First-principles data

- freestanding (001)-oriented ZrO2 thin film 6 cation layers thick, cut from the ferroelectric orthorhombic Pca2_1 phase, polar axis c, 1×2 cell, with 2 × (OH⁻ added on the positive face and H⁺ added on the negative face), doped with 2 N for O and 1 O vacancy per 53 Å² cell, dopants in the middle layers: r2SCAN on r2SCAN+rVV10 geometries (remark: not checked against measurements; the doped film is only metastable; sensitive to the arrangement of H; its sign can depend on which middle layer the dopants took) ΔE_vac(doped) − ΔE_vac(undoped) with ΔE_vac taken as positive minus negative polar face 0.18 eV